First-principles data

CCSD(T)//ωB97X-D3(BJ) predicts that the reaction of TiI4 with SiHCl3 to form Ti(SiCl3)I3 and HI in the gas phase (remark: not checked against measurements) has an enthalpy change from reactants to products at 298 K of 153.8 kJ mol⁻¹.
r²SCAN-D4//PBE0-D3(BJ) gives the gas-phase reaction B(OEt)3 + H2O → B(OH)(OEt)2 + EtOH (remark: not checked against measurements) a reaction enthalpy change, ΔH$_{rxn}$ (298 K) of 5.5 kJ mol⁻¹.
r²SCAN-D4//PBE0-D3(BJ) gives the gas-phase reaction ZnI2 → Zn + I2 (remark: not checked against measurements) a molar enthalpy of reaction at 298 K of 287.5 kJ mol⁻¹.
PBE0-D3(BJ) predicts that the gas-phase reaction SiI3N(CH3)2 → SiIN(CH3)2 + I2 (remark: not checked against measurements) has a molar enthalpy of reaction at 298 K of 275.1 kJ mol⁻¹ and a reaction entropy at 298 K and 1 bar of 157 J/(mol K).
rev-vdW-DF2//PBE0-D3(BJ) predicts that the gas-phase reaction SiF3N(CH3)2 → SiF3N(CH2)(CH3) + H (remark: not checked against measurements) has a molar enthalpy of reaction at 298 K of 385.2 kJ mol⁻¹.
r²SCAN-D4//ωB97X-D3(BJ) gives the gas-phase ligand exchange Ni(CH2CHCH2)2 + AlCl3 → Ni(CH2CHCH2)Cl + Al(CH2CHCH2)Cl2 (remark: not checked against measurements) an enthalpy change from reactants to products at 298 K of 123.8 kJ mol⁻¹.
ωB97M-V//ωB97X-D3(BJ) predicts that the gas-phase protolysis CoCp(CO)2 + N2H4 → Co(NH2NH)(CO)2 + CpH (remark: this method missed its lab check on transition metals' reaction enthalpies) has an enthalpy change from reactants to products at 298 K of 111.9 kJ mol⁻¹, a Gibbs free energy change for the reaction at 100 °C and 1 bar of 108.3 kJ mol⁻¹, a Gibbs free energy change for the reaction at 200 °C and 1 bar of 107.1 kJ mol⁻¹, a Gibbs free energy change for the reaction at 300 °C and 1 bar of 105.8 kJ mol⁻¹ and a Gibbs free energy change for the reaction at 400 °C and 1 bar of 104.5 kJ mol⁻¹.
ωB97M(2)//PBE0-D3(BJ) gives the gas-phase reaction SiMe3(NMe2) + H2O → SiMe3(OH) + HNMe2 (remark: not checked against measurements) a reaction enthalpy change, ΔH$_{rxn}$ (298 K) of -44.4 kJ mol⁻¹.
r²SCAN+rVV10//PBE0-D3(BJ) gives the gas-phase reaction SiH(CH3)3 → Si(CH3)3 + H (remark: not checked against measurements) a molar enthalpy of reaction at 298 K of 375.8 kJ mol⁻¹.
r²SCAN-D4//PBE0-D3(BJ) predicts that the gas-phase reaction SbBr3 + HF → SbFBr2 + HBr (remark: not checked against measurements) has a reaction enthalpy change, ΔH$_{rxn}$ (298 K) of 21.9 kJ mol⁻¹.
ωB97M-V//ωB97X-D3(BJ) gives the vapor-phase conversion of ZnCl$_2$ and SiCl$_3$ into ZnCl and SiCl$_4$ by an abstraction mechanism an enthalpy change from reactants to products at 298 K of -36.2 kJ mol⁻¹, a Gibbs free energy change for the reaction at 100 °C and 1 bar of -29.5 kJ mol⁻¹, a Gibbs free energy change for the reaction at 200 °C and 1 bar of -28.0 kJ mol⁻¹, a Gibbs free energy change for the reaction at 300 °C and 1 bar of -26.4 kJ mol⁻¹ and a Gibbs free energy change for the reaction at 400 °C and 1 bar of -25.0 kJ mol⁻¹.
ωB97M(2)//PBE0-D3(BJ) predicts that the gas-phase reaction Mo(C6H6)2 → Mo(C6H6) + C6H6 (remark: not checked against measurements) has a molar enthalpy of reaction at 298 K of 374.5 kJ mol⁻¹.
optB88-vdW//PBE0-D3(BJ) gives the gas-phase reaction Al(N(CH3)2)Cl2 → AlHCl2 + CH3NCH2 (remark: not checked against measurements) a molar enthalpy of reaction at 298 K of 171.0 kJ mol⁻¹.
rev-vdW-DF2//PBE0-D3(BJ) gives the gas-phase reaction Rh(EtCp)(cod) → Rh(EtCp) + cod (cod: 1,5-cyclooctadiene) (remark: not checked against measurements) a molar enthalpy of reaction at 298 K of 390.5 kJ mol⁻¹.
ωB97M(2)//PBE0-D3(BJ) gives the gas-phase reaction MoOI4 → MoI4 + O (remark: not checked against measurements) a molar enthalpy of reaction at 298 K of 461.4 kJ mol⁻¹.
r²SCAN-D4//PBE0-D3(BJ) predicts that the gas-phase reaction Hf(MeCp)Et3 → Hf(MeCp)HEt2 + C2H4 (remark: not checked against measurements) has a reaction enthalpy change, ΔH$_{rxn}$ (298 K) of 120.3 kJ mol⁻¹.
CCSD(T)//PBE0-D3(BJ) predicts that the gas-phase reaction MoF5 + SiH4 → MoHF4 + SiH3F (remark: not checked against measurements) has a reaction enthalpy change, ΔH$_{rxn}$ (298 K) of -42.3 kJ mol⁻¹.
PW6B95-D3(BJ)//ωB97X-D3(BJ) predicts that the vapor-phase conversion of Ti(CH$_3$)Cl$_3$ and BH$_3$ into TiH(CH$_3$)Cl$_2$ and BH$_2$Cl by exchange of ligands (remark: not checked against measurements) has an enthalpy change from reactants to products at 298 K of 90.8 kJ mol⁻¹.
ωB97M(2)//PBE0-D3(BJ) predicts that the gas-phase reaction Zr(NEtMe)4 + H2S → Zr(NEtMe)3(SH) + HNEtMe (remark: not checked against measurements) has a reaction enthalpy change, ΔH$_{rxn}$ (298 K) of -51.0 kJ mol⁻¹.
ωB97M-V//PBE0-D3(BJ) predicts that the gas-phase reaction RuF6 + NH3 → RuF5(NH2) + HF (remark: not checked against measurements; the functionals disagree widely; spin-contaminated) has a reaction enthalpy change, ΔH$_{rxn}$ (298 K) of -143.7 kJ mol⁻¹, a Δ$_r$G (298 K, 1 bar) of -146 kJ mol⁻¹, a Δ$_r$G (500 K, 1 bar) of -147 kJ mol⁻¹ and a Δ$_r$G (700 K, 1 bar) of -150 kJ mol⁻¹.
r²SCAN-D4//ωB97X-D3(BJ) predicts that the Rh(PF3)2 + HCl abstraction channel of the gas-phase H + RhCl(PF3)2 reaction (remark: the same calculation in ωB97M-V missed its lab check on transition metals' reaction enthalpies) has an enthalpy change from reactants to products at 298 K of -53.3 kJ mol⁻¹.
ωB97M(2)//PBE0-D3(BJ) gives the gas-phase reaction Li(NEtMe) → LiH + MeN=CHMe (remark: not checked against measurements) a reaction enthalpy change, ΔH$_{rxn}$ (298 K) of 132.2 kJ mol⁻¹.
CCSD(T)//ωB97X-D3(BJ) predicts that the gas-phase conversion of BBr$_3$ to BBr$_2$OCHO via protonolysis by HCOOH with release of HBr has an enthalpy change from reactants to products at 298 K of -25.2 kJ mol⁻¹.
r²SCAN-D4//PBE0-D3(BJ) predicts that the gas-phase reaction Al(C2H5)2Cl → Al(C2H5) + CH3CH2Cl (remark: not checked against measurements) has a molar enthalpy of reaction at 298 K of 344.3 kJ mol⁻¹.